Simulation summary

Q: What does r2SCAN on r2SCAN+rVV10 geometries give for a surface W atom (bonded to H and 10 W; level with the adsorbate-free surface's top heavy atom) beside intact adsorbed SiMe3(NEt2) on bare W(110) (coverage 0.88 per nm²)?
A: The Bader charge of W (ground state) is 0.00 e and the Bader charge of W (with the core hole, counting its charge) is -0.58 e.